According to DFT-LDA, Al4P2AsSb (P-42m) (-3.6% uniaxial strain parallel to [110]) has a calculated Eg of 0.2 eV.